Simulation summary

* W(110) with adsorbed CH$_2$: rev-vdW-DF2 shortest bond from adsorbate C to surface W 2.21 Å, shortest bond from adsorbate H to surface W 1.96 Å, longest C-H bond length within the adsorbate 1.18 Å